At the r²SCAN+rVV10//rev-vdW-DF2 level, CC(O)CHC(C)O* dissociation into CC(O)CHCO* and C* on Mo(111) (remark: the same calculation in rev-vdW-DF2 missed its lab check) shows an intrinsic activation energy of the surface step, from the adsorbed reactant of 0.97 eV.
At the rev-vdW-DF2 level, the reaction Ru(C6H6)(chd)* → Ru(cyclo[CCHCHCHCHCH])(chd)* + H* on Ru(0001) precovered with 1.3 C6H6 per nm² (1.59 nm² cell, chd: 1,3-cyclohexadiene) (remark: this method missed its lab check on clean surfaces' barriers; the barrier may be too high, as the path starts above the reactants' lowest state) shows an intrinsic activation energy of the surface step, from the adsorbed reactant of 0.62 eV and an E<sub>a</sub>,rev (from separately adsorbed products) of 3.07 eV.